DFT results

Task: estimate the GFN1-xTB (tight binding) result for ZrV3C4 (Pmm2, No. 25) (with the lattice vectors of TiV3C4).
Answer: min. optical phonon freq. at Γ (imag. as negative) 50.72 cm-1